Computed values

Formula & Space group & System & Functional & Remark & Result \\
\hline
gaseous Ru(dmp)2 & - & dmp: 3-dimethylaminopropyl & PBE0-D3(BJ) & - & dipole moment 0.68 D; HOMO energy -3.90 eV; calculated HOMO-LUMO gap 3.67 eV; zero-point energy 881.7 kJ/mol; standard entropy at 298 K 505 J/(mol K); harmonic wavenumber of the strongest infrared band 2999 cm-1 \\
O adatom on amorphous SiO2 with 4.1 OH/nm² & - & areal density of adsorbates: 0.69 nm⁻² & r2SCAN+rVV10 & distant slab atoms move, so it may depend on the cell's size; one small patch, and a learned potential made the glass; the surface is metastable, as it has a lower form; a bond of the surface opens & net Bader charge on the adsorbate -0.84 e; vacuum level shift on adsorption -0.06 eV; magnitude of the adsorbate's Hirshfeld spin moment 0.00 μB \\
a-SiCN:H with 21 at.% H (modeled as Si46N32C26H28) & - & one Cl2 molecule, min.-energy site, 1 cell, d(center–nearest atom) = 1.57 Å in pristine glass, min. contact d(Cl···N) = 2.03 Å & PBE0-D3(BJ) on r2SCAN+rVV10 geometries & not checked against measurements; the glass is a bond-switching model; for the intact gas, which may also react with the glass; the gas is partly an ion, which semilocal DFT favours & solution energy (from the free gas, negative if bound) 1.44 eV \\
vapor-phase conversion of IrH(CO)4 and SiH2Cl2 into IrCl(CO)4 and SiH3Cl by exchange of ligands & - & - & ωB97X-D3(BJ) & - & reaction entropy at 298 K and 1 bar -2.5 J/(mol K); zero-point contribution to the reaction enthalpy -3.4 kJ/mol \\
H/Si(001)-(2×1), H-covered everywhere but the reaction site & - & reaction SiH2Cl2(g) → SiH2Cl* + Cl* (dissociative adsorption) at neighbouring atoms of two dimers in one row (bare Ge and bare Ge), 2.36 nm² supercell & transition-state theory on HSE06-D3(BJ)//r2SCAN+rVV10 & r2SCAN+rVV10 missed its lab check on barriers; a barrierless path may exist & log10 of the rate constant of crossing the barrier in s⁻¹ (from the adsorbed state, 800 °C) 11.1; log10 of the rate constant of crossing the barrier in s⁻¹ (from the adsorbed state, 1000 °C) 11.2 \\
isolated neutral Li–Li diatomic system & - & lowest-energy state found, with respect to the isolated atoms & scalar-relativistic LDA & not checked against measurements & interaction energy (0.05 Å apart) 2026.7 eV; interaction energy (0.07 Å apart) 1319.5 eV; interaction energy (0.1 Å apart) 813.2 eV; interaction energy (0.125 Å apart) 591.3 eV; interaction energy (0.15 Å apart) 451.4 eV; interaction energy (0.2 Å apart) 289.9 eV \\
H–Si(111) (one Si–H bond per top-layer atom) & - & Cl atom (in ClF, which has no bond to the surface; bonded to F) of reacted ClF3 (split into ClF (with no bond to the surface) and 2 × F (on Si)), adsorbed at an areal density of 0.87/nm² & r2SCAN ΔSCF on r2SCAN+rVV10 geometries & other products may be lower; less sure, as electrons probably drifted into a level that the hole pulls down; a charge-transfer final state, so the main line may lie higher & core-level Cl 2p3/2 binding energy (from the vacuum level of the adsorbate-free surface, calibrated to one measured line) 204.24 eV \\
Ru(0001), with a full layer of H in fcc hollows & - & C atom (in C2H5O; bonded to 3 H and C) of reacted MeCHO (turned into C2H5O (with H from the slab, on Ru)), coverage 0.99 per nm² & RPBE ΔSCF on r2SCAN+rVV10 geometries & other products may be lower; the hole is probably overscreened in this small cell & core-level C 1s binding energy (from the Fermi level, calibrated to one measured line) 284.96 eV \\
tetragonal (P42/nmc) HfO2 & - & clamped to the polar phase's (001) plane at +1% biaxial strain, in its own lowest orientation & RPA@r2SCAN on r2SCAN+rVV10 geometries & the same calculation in r2SCAN+rVV10 missed its lab check & energy relative to the polar Pca21 film 88.3 meV per formula unit \\
TaI/Al3Ta(110) (Al-terminated) & - & - & rev-vdW-DF2 & - & net Bader charge on the adsorbate -0.57 e; work function change on adsorption (one adsorbate per 1.4 nm²) 0.33 eV; highest harmonic wavenumber of the adsorbate 179 cm-1 \\
neutral Si atom interacting with a neutral Ca atom in vacuum & - & lowest-energy state found, with respect to the isolated atoms & scalar-relativistic PBE0 & not checked against measurements & interaction energy (0.45 Å apart) 896.0 eV; interaction energy (0.5 Å apart) 666.6 eV; interaction energy (0.6 Å apart) 398.8 eV; interaction energy (0.7 Å apart) 260.2 eV; interaction energy (0.8 Å apart) 179.1 eV; interaction energy (0.9 Å apart) 121.9 eV \\
the reaction Co(Me-amd)2* → Co(Me-amd)* + Me-amd* on Co/Si-terminated CoSi(100) & - & Me-amd: N,N'-dimethylacetamidinate & optB88-vdW//rev-vdW-DF2 & this method puts whole depositions too far uphill & reaction energy (each species adsorbed separately) -0.17 eV \\
transition state of the gas-phase ligand exchange Si(CH3)3(N(CH3)2) + SiH2Cl2 → SiCl(CH3)3 + SiH2ClN(CH3)2 & - & S = 0 pathway & ωB97X-D3(BJ) & - & magnitude of the imaginary frequency 127 cm-1; total Hirshfeld charge on the first reactant's atoms 0.18 e \\
hexagonal TaN (tantalum mononitride) & P-6m2 & free-standing (0001) slab, 1.01 nm thick,, atomic layers: 7, termination: Ta on both faces & RPBE on rescaled r2SCAN geometries & functionals differ widely on its moments & density of states at the Fermi level 0.477 states/(eV atom) \\
clean α-Al2O3(0001) & - & Si atom (in H8NSi3; bonded to 3 H and N; one of 2 alike) of reacted trisilylamine (split into H8NSi3 (on Al and O) and H (on Al)), adsorbed at an areal density of 0.73/nm² & r2SCAN ΔSCF on r2SCAN+rVV10 geometries & not checked against measurements; other products may be lower & core-level Si 2p3/2 binding-energy shift (relative to Si bonded to 3 H and N in gaseous SiH3(NSi2H6)) -1.48 eV; initial-state part of the Si 2p3/2 shift (relative to Si bonded to 3 H and N in gaseous SiH3(NSi2H6)) -0.53 eV; final-state (screening) part of the Si 2p3/2 shift (relative to Si bonded to 3 H and N in gaseous SiH3(NSi2H6)) -0.95 eV \\
aqueous conversion of [Sr(NH3)(H2O)8]²⁺ (tricapped trigonal prismatic, singlet) to [Sr(NH3)(H2O)6]²⁺ (capped trigonal prismatic, singlet) & - & water in the balanced reaction taken as liquid & PBE0-D3(BJ)/SMD//B3LYP-D4 with no outer waters & not checked against measurements & standard Gibbs energy change at 25 °C -10.3 kJ/mol \\